Compound  Space group  System  Functional  Remark  Principal ²⁷Al hyperfine coupling of smallest magnitude [MHz]  Intermediate-magnitude principal component of A(²⁷Al) [MHz]  Aluminum-27 A-tensor principal value with the largest magnitude [MHz]
w-AlN  -  Li-on-Al substitution, charge 0, spin 1, about Cs symmetry, nucleus: Al with 4 N at 1.87 to 1.89 Å, 1.89 Å from the atom with the most spin  hybrid DFT (HSE06)  the isotropic part lacks core polarization  -12.1  -13.6  -13.9
α-Al2O3  R-3c  complex formed by a Hf-on-Al substitution and an O vacancy, charge -1, spin 1, about C1 symmetry, nucleus: Al with 5 O at 1.88 to 2.02 Å, 3.02 Å from the atom with the most spin  hybrid DFT (HSE06)  the ground state is unsure; the isotropic part lacks core polarization  62.0  64.0  74.9